Q: What does r2SCAN+rVV10 give for SrTe3S6 in Cmc21, orthorhombic?
A: The electric field gradient (EFG) V_zz at strontium nuclei is -3.50 ×10²¹ V/m², the Sr-site field-gradient asymmetry parameter is 0.98, the Sr quadrupolar coupling constant C_Q (absolute value) is 25.8 MHz and the highest Sr NQR frequency is 3.95 MHz.

Task: estimate the DFT (r2SCAN) result for Ca2NiAs2 in C2/m, monoclinic.
Answer: electric field gradient (EFG) V_zz at nickel nuclei -2.22 ×10²¹ V/m², Ni-site field-gradient asymmetry parameter 0.26, Ni quadrupolar coupling constant C_Q (absolute value) 8.71 MHz and highest Ni NQR frequency 4.40 MHz